Calculated properties

compound & system & theory & remark & result \\
\hline
Cl/Si(100) at a coverage of 10.2 atoms/nm² (starting from the clean p(2×2) buckled-dimer surface) & one impact of a neutral 25 eV Kr atom, incident along the surface normal, on a trajectory passing 1.55 Å from the Cl atom 0.7 Å below the top and 1.81 Å from the Cl atom 1.9 Å below the top, substrate at 0 K, depth measured down from the topmost host atom, negative above it & r²SCAN molecular dynamics & one trajectory, not a mean & r(projectile–nearest atom) at t = 47.2 fs 2.34 angstrom; r(projectile–nearest atom) at t = 58.9 fs 2.15 angstrom; r(projectile–nearest atom) at t = 126.6 fs 2.56 angstrom; r(projectile–nearest atom) at t = 258.6 fs 2.70 angstrom; r(projectile–nearest atom) at t = 393.6 fs 3.18 angstrom; r(projectile–nearest atom) at t = 516.6 fs 4.02 angstrom \\
bare m-HfO2(-111) surface & one impact of a neutral 25 eV Ar atom, θ = 55°, impact parameters 1.80 Å to Hf at 1.2 Å below the top and 1.58 Å to O at 0.4 Å below the top, T = 0 K, depth z positive into the slab from the highest host atom, z < 0 above it & r²SCAN molecular dynamics & one trajectory, not a mean & r(projectile–nearest atom) at t = 1.2 fs 3.40 angstrom; r(projectile–nearest atom) at t = 7.1 fs 3.16 angstrom; r(projectile–nearest atom) at t = 13 fs 3.06 angstrom; r(projectile–nearest atom) at t = 18.9 fs 3.08 angstrom; r(projectile–nearest atom) at t = 24.8 fs 2.65 angstrom; r(projectile–nearest atom) at t = 30.8 fs 2.27 angstrom \\
F- and NH-containing amorphous Si3N4 after atomic rearrangement & one impact of a neutral 15 eV Ar atom, normal incidence, aimed 0.1 Å from the highest Si atom, on a line passing 0.69 Å from an F 0.6 Å above the top and 0.10 Å from an Si 0.8 Å below the top, slab at 0 K, depths below the host's highest atom, negative above it & r²SCAN molecular dynamics & one trajectory, not a mean; a learned potential made the glass & r(projectile–nearest atom) at t = 58.3 fs 2.22 angstrom; r(projectile–nearest atom) at t = 88.3 fs 2.63 angstrom; r(projectile–nearest atom) at t = 110.8 fs 2.82 angstrom; r(projectile–nearest atom) at t = 131.8 fs 2.72 angstrom; r(projectile–nearest atom) at t = 173.8 fs 3.11 angstrom; r(projectile–nearest atom) at t = 194.8 fs 3.41 angstrom \\
GaN(0001) with 75% of a monolayer of Cl, counted per top Ga atom & one impact of a neutral 50 eV Ar atom, incident along the surface normal, path 1.65 Å from Cl at 1.8 Å above the top and 1.91 Å from Cl at 1.8 Å above the top, substrate at 0 K, depths relative to the highest host atom, positive downward & r²SCAN molecular dynamics & one trajectory, not a mean & r(projectile–nearest atom) at t = 0.8 fs 3.66 angstrom; r(projectile–nearest atom) at t = 5 fs 3.10 angstrom; r(projectile–nearest atom) at t = 9.2 fs 2.57 angstrom; r(projectile–nearest atom) at t = 13.5 fs 2.14 angstrom; r(projectile–nearest atom) at t = 18 fs 1.88 angstrom; r(projectile–nearest atom) at t = 22.9 fs 1.86 angstrom \\
MgO(100) surface without adsorbates & one impact of a neutral 35 eV Ar atom, normal incidence (polar angle 0°), impact parameter 0.1 Å to the highest atom (O), 0.09 Å to top O and 0.10 Å to Mg 2.1 Å below the top, slab temperature 0 K, depths below the host's topmost atom, negative above & r²SCAN molecular dynamics & one trajectory, not a mean & r(projectile–nearest atom) at t = 1 fs 3.52 angstrom; r(projectile–nearest atom) at t = 6 fs 2.87 angstrom; r(projectile–nearest atom) at t = 11 fs 2.23 angstrom; r(projectile–nearest atom) at t = 16.3 fs 1.68 angstrom; r(projectile–nearest atom) at t = 19.9 fs 1.51 angstrom; r(projectile–nearest atom) at t = 23.9 fs 1.61 angstrom \\
a-SiO2 surface with 4.1 Si-CH3 moieties per nm² & one impact of a neutral 25 eV Kr atom, incident along the surface normal, path 0.98 Å from H at 1.2 Å above the top and 1.54 Å from H at 1.4 Å above the top, substrate at 0 K, depths relative to the highest host atom, positive downward & r²SCAN molecular dynamics & one trajectory, not a mean; a learned potential made the glass & r(projectile–nearest atom) at t = 50.8 fs 2.07 angstrom; r(projectile–nearest atom) at t = 64.5 fs 2.03 angstrom; r(projectile–nearest atom) at t = 174.6 fs 3.03 angstrom; r(projectile–nearest atom) at t = 349.4 fs 3.09 angstrom; r(projectile–nearest atom) at t = 489.4 fs 2.59 angstrom; r(projectile–nearest atom) at t = 668.7 fs 3.34 angstrom \\
chlorine-terminated Si0.5Ge0.5 (100) in the 2×1 reconstruction with singly capped dimer atoms & one impact of a neutral 50 eV Ar atom, at 55° polar incidence onto a 0 K slab, trajectory passing 1.64 Å from Cl 2.0 Å over the top and 1.44 Å from Cl 1.9 Å over the top, depths measured from the host's highest atom, positive downward, negative above & r²SCAN molecular dynamics & one trajectory, not a mean & r(projectile–nearest atom) at t = 26.8 fs 2.28 angstrom; r(projectile–nearest atom) at t = 31.2 fs 2.19 angstrom; r(projectile–nearest atom) at t = 38.9 fs 1.70 angstrom; r(projectile–nearest atom) at t = 46.4 fs 2.22 angstrom; r(projectile–nearest atom) at t = 63.3 fs 2.25 angstrom; r(projectile–nearest atom) at t = 81.2 fs 2.02 angstrom \\
Mo(110) without adsorbates & one impact of a neutral 50 eV Ar atom, incidence angle 75° from the surface normal, impact parameters 1.83 and 1.43 Å to two top-layer Mo atoms, slab at 0 K, depth measured from the topmost host atom, positive inward & r²SCAN molecular dynamics & one trajectory, not a mean & r(projectile–nearest atom) at t = 0.8 fs 4.27 angstrom; r(projectile–nearest atom) at t = 5 fs 4.12 angstrom; r(projectile–nearest atom) at t = 9.2 fs 4.06 angstrom; r(projectile–nearest atom) at t = 13.4 fs 3.97 angstrom; r(projectile–nearest atom) at t = 17.6 fs 3.62 angstrom; r(projectile–nearest atom) at t = 21.8 fs 3.37 angstrom \\